Task: estimate the DFT-PBE result for Ni2Be2As (P-3m1).
Answer: shear modulus of elasticity 67 GPa and modulus of elasticity in tension 173 GPa

Task: estimate the r²SCAN+U result for Li₂Ni₃O₅ (C2/m).
Answer: atomic volume 8 Å^3/atom